DFT results

r2SCAN run on Mn2Ni (Pnma, orthorhombic), (010) surface plane finished: surface energy = 1.93 J/m^2